Calculated properties

* La2LiCuZn4 (Amm2, No. 38): optB86b-vdW (remark: doubtful: it includes the strain energy of another functional's geometry) energy of formation -0.3 eV/atom
* ZrMoN2 (P-6m2, No. 187): LDA energy of formation -1.3 eV/atom
* PdAuSn2 (P-3m1, No. 164): HSE06 (remark: doubtful: it includes the strain energy of another functional's geometry) energy of formation -0.4 eV/atom
* Na2CdI4 (I-42m, No. 121): PBEsol energy of formation -1.1 eV/atom
* WRhO4 (Cmmm, No. 65): HSE06 energy of formation -1.5 eV/atom
* Ti3S2Se4 (P-3m1): LDA (remark: doubtful: it includes the strain energy of another functional's geometry) energy of formation -1.2 eV/atom
* Ta3Ru (Immm, No. 71): HSE06 (remark: doubtful: it includes the strain energy of another functional's geometry) energy of formation -0.4 eV/atom
* CsVTe2 (C2/c): LDA (remark: doubtful: it includes the strain energy of another functional's geometry) energy of formation -0.5 eV/atom
* BaAu2SnS2Se2 (C2, No. 5): LDA (remark: doubtful: it includes the strain energy of another functional's geometry) energy of formation -0.7 eV/atom
* Cd2HgZnTe4 (P-4m2): PBEsol energy of formation -0.3 eV/atom
* ordered SnTe0.5S1.5 (R-3m, No. 166): optPBE-vdW energy of formation -0.4 eV/atom
* LiCuGa2Se2S2 (C2, No. 5): HSE06 energy of formation -0.9 eV/atom